First-principles data

[HSE06] BaAu2SnSe4 in I222: theoretical smallest valence-to-conduction band gap at the same k-point = 1.462 eV
[PBE0-1/3] magnesium metavanadate (MgV2O6) in C2/m, -3.6% uniaxial strain along [100] (remark: doubtful: a label or description may not fit the structure that was computed): theoretical smallest valence-to-conduction band gap at the same k-point = 5.887 eV
[AK13] ordered In0.8Al0.2P0.2As0.8 in R3m: theoretical smallest valence-to-conduction band gap at the same k-point = 1.156 eV
[HSE06] ordered K0.4Li0.6I in C2/m: theoretical smallest valence-to-conduction band gap at the same k-point = 4.914 eV
[r²SCAN] As1 B3 N2 in I-4m2, -3.6% uniaxial strain along [001]: theoretical smallest valence-to-conduction band gap at the same k-point = 1.474 eV
[r²SCAN] ordered Cs0.5Rb0.5CaBi in P4mm: theoretical smallest valence-to-conduction band gap at the same k-point = 1.544 eV
[GGA-PBEsol] Cs1 Ga1 Te2 in C2: theoretical smallest valence-to-conduction band gap at the same k-point = 1.628 eV
[GGA-PBEsol] α-PbO2-type germanium(IV) oxide, -0.75% biaxial strain in the (001) plane: theoretical smallest valence-to-conduction band gap at the same k-point = 1.993 eV [experiment: unstrained GeO2 (rutile, P42/mnm): band gap = 4.6 eV]